r²SCAN+rVV10 gives MgCaSr [P4/nmm] a shear modulus of 10 GPa and a Young's modulus of 26 GPa.

DFT-r2SCAN gives In3ZnTi4 [P4/mmm] a shear modulus of 65 GPa and a Young's modulus of 162 GPa.

r²SCAN+U gives CuLu3O6 [P-1] a density of 9.32 g/cm³ and an energy above competing phases of 34 meV/atom.

r²SCAN, from the optical spectrum gives Ti2ZrN [P6_3/mmc] a plasma energy of the free electrons of 3.44 eV.

r²SCAN+rVV10 predicts that a (0001)-oriented surface of germanium(IV) sulfide (GeS2) [R-3m] has an ionization energy of 6.7 eV.

DFT-r2SCAN gives the (110) surface of Th5BS4 [I4/m] a work function of 2.6 eV.

DFT-r2SCAN gives Tl5Pd6Ba3 [Immm] a net moment of 0.0 μB/atom.

DFT-HSE06 predicts that magnesium hydroxide fluoride (Mg(OH)F) [Pnma] has a lattice thermal conductivity in its best direction at 300 K by the Boltzmann equation in HSE06 of 12.90 W/(m K).